Simulation summary

According to LAK, a neutral N vacancy (site 3 of 3) in Hf4ZrN5 [R-3m] (30-atom cell) has a density of states within about 0.4 eV of the Fermi energy of 0.306 states/eV per atom.